Computed values

According to vdW-DF-cx, Ge2Se3 (space group R-3m) has a mean atomic volume of 22 Å³/atom.

According to r2SCANh, Zn3Zr2TiN6 (space group P31m) has a mean atomic volume of 12 Å³/atom.

According to r2SCAN+rVV10, monoclinic Ca2(O2)F2 (space group C2/c) has a formation energy of -3.2 eV per atom.

According to a learned potential, harmonic, on a structure that the potential relaxed and DFT didn't, monoclinic CoSnNb2O8 (space group C2) has a frequency of the softest zone-centre optic mode with a machine-learning interatomic potential (negative when imaginary) of 69 cm^-1, a highest Γ-point phonon frequency without LO-TO splitting (machine-learning potential) of 828 cm^-1, a lowest vibrational wavenumber among modes that double the unit cell (machine-learned force field, negative when imaginary) of 52 cm^-1, a MLIP minimum phonon frequency ω_min (negative if imaginary, otherwise 0) of 0 cm^-1, a highest phonon frequency from a machine-learned interatomic potential of 857 cm^-1 and an average vibrational frequency calculated with a machine-learned force field of 378 cm^-1.

At the r2SCAN+rVV10 level, rhombohedral Hg5Bi2 (space group R-3m) shows a ρ_calc of 12.82 g/cc, an energy relative to competing phases of 86 meV/atom, a cohesive energy E_c of 1.17 eV per atom and a total DOS at the Fermi energy of 0.36 per eV per atom.

At the GW (G0W0 from r2SCAN) level, orthorhombic Rb2Te2 (space group Pbam) (start: r²SCAN) shows a calculated band gap E_g of 1.7 eV.

At the TASK level, rhombohedral WAs2Te2 (space group R3m) shows a calculated min. direct gap minus E_g (TASK mGGA) of 0.22 eV.

At the HSE06 level, orthorhombic Cu2S (space group Pbcn) shows a net magnetization of 0.0 μB/atom.